Computed values

PBEsol on HSE06 geometries gives Zr_{Al}–Zr_{Al} in wurtzite AlN (charge -1, spin 1/2, about Cs symmetry, nucleus: Al with 4 N at 1.80 to 1.92 Å, 3.2 Å from the atom with the most spin, mean of 2 alike) (remark: the isotropic part lacks core polarization) an isotropic hyperfine parameter a for ²⁷Al of 22.3 MHz and a ²⁷Al anisotropic hyperfine constant b (A∥ = a + 2b) of 1.39 MHz.
PBEsol on HSE06 geometries gives Al_{Si}–Al_{Si} in Si₂N₂O in Cmc2₁, No. 36 (charge +1, spin 3/2, about C1 symmetry, nucleus: Al with 1 O at 1.68 Å and 3 N at 1.80 to 1.90 Å, part of the defect, 1.86 Å from the atom with the most spin) (remark: not a gapped ground state in this method; the isotropic part lacks core polarization) an isotropic hyperfine parameter a for ²⁷Al of -10.8 MHz and a ²⁷Al anisotropic hyperfine constant b (A∥ = a + 2b) of 0.22 MHz.
DFT-HSE06 gives Ga_{Al}–Cl_{O} in sapphire (Al₂O₃) (charge +2, spin 1/2, about C1 symmetry, nucleus: Al with 6 O at 1.83 to 1.98 Å, 1.94 Å from the atom with the most spin) (remark: the isotropic part lacks core polarization) an isotropic hyperfine parameter a for ²⁷Al of -13.0 MHz and a ²⁷Al anisotropic hyperfine constant b (A∥ = a + 2b) of 0.83 MHz.
r2SCAN on HSE06 geometries gives In_{Sn}–Al_{Sn} in rutile SnO₂ in P4₂/mnm, No. 136 (charge -1, spin 1/2, about Cs symmetry, nucleus: Al with 6 O at 1.86 to 2.06 Å, part of the defect, 2.06 Å from the atom with the most spin) (remark: the isotropic part lacks core polarization) an isotropic hyperfine parameter a for ²⁷Al of -15.1 MHz and a ²⁷Al anisotropic hyperfine constant b (A∥ = a + 2b) of 0.73 MHz.